Tl2Cu2HfTe4 (C222, orthorhombic); HSE06; calculated Eg 1.2 eV
Bi3Se2S2Cl (C2/m, monoclinic); r2SCAN+D4; calculated Eg 0.8 eV
Pb3SnS3I2 (P3m1), start: r²SCAN; GW (G0W0@r2SCAN); calculated Eg 1.4 eV
ordered InAs0.5P0.5 (P3m1, trigonal); HSE06+D3; calculated Eg 1.0 eV
BaCaNH (P6_3mc, hexagonal); G0W0 with spin-orbit coupling; calculated Eg 3.0 eV
Cd2TeI2 (I-4m2); HSE06; calculated Eg 2.4 eV
YBeB (P6_3/mmc, hexagonal); r2SCAN; calculated Eg 0.0 eV
ScFeP (Pnma, orthorhombic); r2SCAN+rVV10; calculated Eg 0.0 eV
BiSbF6 (Pm); HSE06; calculated Eg 5.8 eV
spinel CdIn2O4 (Fd-3m); HSE06; calculated Eg 2.5 eV
Si4CH3Br (P3, trigonal); HSE06+D3; calculated Eg 1.7 eV
BaPtSn (P2_13, cubic); r2SCAN; calculated Eg 0.0 eV
Tl4BaV2O8 (Cmc2_1, orthorhombic); r2SCAN; calculated Eg 3.1 eV
AlSeCl (P2_1/m, monoclinic); DD-r2SCANH with spin-orbit coupling; calculated Eg 5.3 eV
Hg2MoTe2O8 (C2/c, monoclinic); HSE06; calculated Eg 4.0 eV
ThCoIn5 (P4/mmm); r2SCAN; calculated Eg 0.0 eV
HoCu3I6 (Pmn2_1, orthorhombic); HSE06 (remark: 4f levels left out); calculated Eg 3.0 eV
HgPt3S4 (P2_1/c, monoclinic); r2SCAN+rVV10; calculated Eg 1.4 eV
KGa5Sn8O16 (I-4); DD-r2SCANH with spin-orbit coupling; calculated Eg 4.3 eV
Ga2SnI2 (I-4m2); HSE06; calculated Eg 0.7 eV
ZrNBr (Pmmn, orthorhombic); HSE06; calculated Eg 2.9 eV
ScGeAsS2 (Pmn2_1, orthorhombic); HSE06; calculated Eg 1.9 eV
LaBiNb2O8 (C2, monoclinic); G0W0 with spin-orbit coupling; calculated Eg 4.2 eV
KCl (P6_3/mmc, hexagonal); r2SCAN; calculated Eg 5.3 eV; vs measured: KCl (phase not stated): band gap 8.7 eV (crystal band edge)